r²SCAN+rVV10 run on Zr2Se3S3 in Pm finished: bulk modulus K = 38 GPa
strained cells' stresses (r²SCAN) run on InAu3O6 in #166, temperature: 900, bands: hse06, carriers: electrons, doping: 19 finished: longitudinal modulus used as AMSET input = 63 GPa
r²SCAN+rVV10 run on AuRb in #216 finished: total magnetic moment per atom = 0.0 μB per atom
HSE06 run on AlIn3O6 in #148 finished: formation enthalpy = -2.0 eV per atom
r2SCAN run on schiavinatoite (NbBO4), temperature: 300 finished: c-axis lattice thermal conductivity at 300 K from the Boltzmann transport equation with r2SCAN = 46.24 W m-1 K-1
strained cells' stresses (r²SCAN) run on ScAgSe2 in #156, temperature: 900, bands: hse06, carriers: electrons, doping: 19 finished: longitudinal modulus used as AMSET input = 86 GPa
r²SCAN+rVV10 run on Sn3Ir4LaSb9 in #146 finished: G-modulus = 66 GPa, E-modulus = 165 GPa
G0W0@r²SCAN, with spin-orbit coupling where it matters, at 300 K run on ScSbS3 in #160 finished: DOS mass of holes m_dh from G0W0 quasiparticle bands = 1.61 mₑ